Computed values

Crystal & System & Functional & Remark & Result \\
\hline
gaseous AlMe(acac) & name: (acetylacetonato)(methyl)aluminium & CCSD(T)//ωB97X-D3(BJ) & not checked against measurements & vertical ionization energy 6.09 eV; adiabatic ionization energy 4.92 eV; vertical electron affinity 0.39 eV \\
gaseous V(NtBu)H3 & name: (tert-butylimido)trihydridovanadium & CCSD(T)//ωB97X-D3(BJ) & not checked against measurements & vertical ionization energy 10.39 eV; vertical electron affinity 0.87 eV; adiabatic electron affinity 1.53 eV; anion vertical detachment energy 1.88 eV \\
gaseous Pt(CO)3(CNMe) & name: tricarbonyl(methyl isocyanide)platinum & ωB97M-V//ωB97X-D3(BJ) & not checked against measurements & vertical ionization energy 8.22 eV; adiabatic ionization energy 7.30 eV; adiabatic electron affinity (the anion is in loosely held pieces) 0.77 eV; anion vertical detachment energy (the anion is in loosely held pieces) 1.67 eV \\
gaseous ZrH(iPr)3 & name: hydridotriisopropylzirconium & PBE0-D3(BJ)//ωB97X-D3(BJ) & not checked against measurements & vertical ionization energy 7.52 eV; adiabatic ionization energy (the cation is rearranged) 6.76 eV; adiabatic electron affinity (the anion is rearranged) 0.17 eV; anion vertical detachment energy (the anion is rearranged) 0.48 eV \\
gaseous NbF2Cl3 & name: trichlorodifluoroniobium & CCSD(T)//ωB97X-D3(BJ) & not checked against measurements & vertical ionization energy 12.35 eV; adiabatic ionization energy 10.74 eV; vertical electron affinity 1.98 eV; adiabatic electron affinity 3.08 eV; anion vertical detachment energy 3.47 eV \\
gaseous B(NH2)(NHtBu)2 & name: aminobis(tert-butylamino)borane & ωB97M-V//ωB97X-D3(BJ) & - & vertical ionization energy 7.97 eV \\
gaseous VEt4 & name: tetraethylvanadium & B2GP-PLYP-D3(BJ)//ωB97X-D3(BJ) & not checked against measurements & vertical ionization energy 6.39 eV; adiabatic ionization energy (the cation is rearranged) 5.75 eV; vertical electron affinity 0.72 eV; adiabatic electron affinity 1.24 eV \\
gaseous Mo(CO)5(NMe3) & name: pentacarbonyl(trimethylamine)molybdenum & ωB97M-V//ωB97X-D3(BJ) & not checked against measurements & vertical ionization energy 7.39 eV; vertical electron affinity 0.10 eV; adiabatic electron affinity (the anion is in loosely held pieces) 0.65 eV; anion vertical detachment energy (the anion is in loosely held pieces) 2.01 eV \\
gaseous ScCp2Br & name: bromobis(cyclopentadienyl)scandium & PBE0-D3(BJ)//ωB97X-D3(BJ) & not checked against measurements & vertical ionization energy 7.94 eV; adiabatic ionization energy 7.84 eV; vertical electron affinity 0.54 eV; adiabatic electron affinity 0.77 eV; anion vertical detachment energy 0.81 eV \\
gaseous Mo(allyl)2 & name: bis(allyl)molybdenum & CCSD(T)//ωB97X-D3(BJ) & not checked against measurements; a ground state's spin is unsure & vertical ionization energy 6.84 eV; adiabatic ionization energy 6.32 eV; vertical electron affinity 0.30 eV; adiabatic electron affinity 0.84 eV; anion vertical detachment energy 1.35 eV \\
gaseous CoClBr2 & name: dibromochlorocobalt & r²SCAN-D4//ωB97X-D3(BJ) & not checked against measurements; this method's vertical and adiabatic electronic energies are in an impossible order, so at least one is poor & vertical ionization energy 10.34 eV; adiabatic ionization energy (the cation is rearranged) 10.52 eV \\
gaseous TeH(NiPr2) & name: (diisopropylamido)hydridotellurium & B2GP-PLYP-D3(BJ)//ωB97X-D3(BJ) & not checked against measurements & vertical ionization energy 8.02 eV; adiabatic electron affinity (the anion is in loosely held pieces) 0.69 eV; anion vertical detachment energy (the anion is in loosely held pieces) 2.24 eV \\